First-principles data

1. Ti₃Ru₅Al₂ (P4/mmm, No. 123): AM05 (remark: doubtful) near-Fermi-level density of states (DOS, window half-width ≈ 0.2 eV) 0.481 states/eV per atom
2. In₃Ag₂Co₂Sb₃ (P3m1, No. 156), uniaxial strain ∥ [11̄00]: -3.6%, transverse dimensions constant: PET-OMat-S (machine-learned potential) elastic strain energy 9.083 meV per atom, uniaxial stress σ (positive in tension) -3.726 GPa
3. C₁₆Co₃CrNO₁₄ (P2₁/m, No. 11), pressurized to 2 GPa: DD-RSH-CAM theoretical VBM–CBM gap 4.79 eV
4. SrNiPb₂ (Cmcm, No. 63), pressurized to 4.5 GPa: vdW-DF-cx near-Fermi-level density of states (DOS, window half-width ≈ 0.2 eV) 0.560 states/eV per atom